First-principles data

Compound, Case, Functional, Remark, Formation energy in charge state -1 [eV]
a-Ga-Zn-O (Ga:Zn = 1:5) containing an O_i defect, "at a site where it rests at charge 0 as a peroxide ion, with O bonded to Zn at 1.99 Å, Zn at 2.02 Å, and O bonded to Zn at 2.05 Å, Zn at 2.12 Å, Fermi level at the conduction band minimum, against ½O2", DFT-HSE06, "a learned potential made the glass; not checked against measurements, and a related check on crystals missed; a single hole may be bound too weakly; one site in one model", -0.56